Calculated properties

When the vapor-phase conversion of WBr5 to W(N(CH3)2)Br4 by ligand exchange with SiH3N(CH3)2 (byproduct SiH3Br) is calculated with PBE0-D3(BJ)//ωB97X-D3(BJ) (ωB97X-V for some structures) (remark: not checked against measurements; strong spin-orbit coupling is left out), the doublet TS enthalpy relative to isolated reactants (T = 298 K) is 2.4 kJ mol⁻¹.
When an adsorbed Rh monomer on ML 1T-SnS2 is calculated with GGA-PBEsol (remark: the same calculation in r2SCAN+rVV10 missed its lab check on barriers), the lowest hopping diffusion barrier is 1.651 eV.
We ran r²SCAN+rVV10 on the reaction O-H* + Ta(NtBu)(NEt2)3 → O-Ta(NtBu)(NEt2)2* + HNEt2 (first ligand exchange) on hydroxylated m-ZrO2(001) (7.5 bridging OH nm⁻²) (1.07 nm² supercell) (remark: crowded by its periodic images) and found that its ZPE(TS) − ZPE(adsorbed state) is -0.02 eV and its zero-point energy correction to the transition-state energy relative to the separated reactants is -0.03 eV.
When the etch step (*Si)2(*SiH)Si(NH2) + HF(g) + H2O(g) → (*Si)2SiF(NH2) + *SiH2 + H2O(g) (HF breaking the Si-Si dimer bond, with H2O as the proton's relay) on Si(100)-(2×1), with one NH2 and one H on each dimer, and every NH2 on the same side of the row (1.18 nm² cell) is calculated with HSE06-D3(BJ)//r²SCAN+rVV10 with a ωB97M-V cluster correction (remark: not checked against measurements), the coadsorption energy E_coads of both reactant molecules (negative = bound) is -1.28 eV.
When the reaction of H2O with SiF(OH)(GeH3)2 in water to give SiF(OH)2(GeH3) and GeH4 (1 M in pure H2O, no dissociation, no explicit solvent waters) is calculated with PBE0-D3(BJ)/SMD//B3LYP-D4 (remark: checked against only a few measurements), the Gibbs free energy change for the reaction at 25 °C is -96.6 kJ mol⁻¹.
When an Al atom (in CH3AlClO3; bonded to C and Cl, and to 3 O of the surface) of the adsorbed product of the step O-AlMeCl* + O3 → O-AlCl(CH2-OOOH)* (earlier: AlMe2Cl monomer binds at O-H and loses Me as CH4) on surface-hydroxylated (0001) α-Al2O3 (areal density of bridging OH = 15.3 nm⁻²) (coverage 0.73 × 10¹⁴ cm⁻²) is calculated with r²SCAN+rVV10 (remark: the product may have lower forms), the aluminum–carbon bond length is 2.05 angstrom, the aluminum–chlorine bond length is 2.46 angstrom, the smallest r(Al–O) to a substrate atom is 1.73 angstrom, the longest Al–O bond length to the surface is 1.99 angstrom and the z coordinate relative to the highest non-hydrogen atom of the slab without adsorbate is 1.0 angstrom.
When the reaction B-N + HCl → B-Cl + H-N of one molecule with one B-N bond in sp²-bonded a-BN (for one 1.45 Å B–N bond chosen for its low-energy transition state, attacked B coordinated by 3 N, leaving N by 3 B, B–N–B angles 112° and 115° to that bond) is calculated with r²SCAN+rVV10 (remark: this method missed its lab check on reaction energies; the glass is a bond-switching model; the molecule falls apart with next to no barrier; the attacked bond doesn't fully break), the energy of the product minus that of the free molecule plus the empty glass is -1.03 eV.
When a Ga atom (bonded to 4 O; 1.90 Å from the defect) at an O vacancy (charge +2; the missing O was bonded to 2 Ga and 1 Zn; nearest metals Ga at 1.9 Å, Zn at 2.6 Å, Ga at 2.6 Å, Ga at 3.3 Å and Zn at 3.4 Å) in amorphous In-Ga-Zn-O (In:Ga:Zn = 1:3:2) is calculated with r²SCAN (remark: not checked against measurements; a learned potential made the glass; without the cell's charged background, about 0.2 eV higher per unit of positive charge; with the core hole its sign may differ), the initial-state gallium 1s core-electron binding energy minus its mean value in the film without defects is 0.43 eV and the Ga 1s BE shift (initial state only, same atom, defective minus pristine) is 0.02 eV.
We ran a mean-field microkinetic model on rev-vdW-DF2 (worse than guessing on published processes) on rhodium thermal ALD on the Rh(100) surface by alternating Rh(CH2CHCH2)3 and O2 pulses (doses: 10 Pa for 2 s then 100 Pa for 10 s, with 5 s purges) (remark: this model missed its lab check; the precursor already loosens a ligand as it lands; the model has no sink for the precursor's carbon, so any that stays limits growth; saturation is unsure, as dense layers rebuild the surface; the precursor may go on decomposing, so the real window may end far lower; the film may be impure) and found that its low-temperature edge of the ALD window for temperatures scanned from 50 to 400 °C is 50 °C.
When a bilayer of BiTeBr (Te-Bi-Br from the bottom) in AbC BcA stacking (stacking notation starts at the bottom, capitals mark anions) is calculated with optB86b-vdW (remark: not checked against measurements; sensitive to the choice of valence shells), the relative energy with respect to AbC AbC stacking is 9.33 meV per unit cell and the perpendicular distance between facing atomic planes of neighbouring layers is 3.130 angstrom.
When the reaction N-H* + N-Zr(NMe2)3* → (N)2Zr(NMe2)2* + HNMe2 (later ligand exchange; following N-H* + Zr(NMe2)4 → N-Zr(NMe2)3* + HNMe2; the grafted Zr is bonded to one NH and one NH2 of the surface) on β-Si3N4(0001) with 6.0 NH2 and 6.0 NH per nm² (1.50 nm² cell) is calculated with RPBE//r²SCAN+rVV10 (remark: r2SCAN+rVV10 missed its lab check on barriers; may be largely strain), the reaction barrier is 0.78 eV, the Ea,rev (from adsorbed products) is 0.69 eV and the overall barrier for reaction and desorption, taken as the largest uphill energy difference from any earlier to any later state is 0.78 eV.
We ran rev-vdW-DF2//r²SCAN+rVV10 on the ligand transfer F* + CCl4 → Cl* + CFCl3, which hands Cl to a top Ga atom (originally bonded to 3 F and 2 O) on fluorine-passivated β-Ga2O3(010) with 11.6 fluorine atoms per nm² (1.37 nm² supercell) (remark: not checked against measurements; the ligand ends on another atom; the surface is metastable, as it has a lower form) and found that its ΔEr from the lowest-energy bound state found to the separated products is 0.45 eV.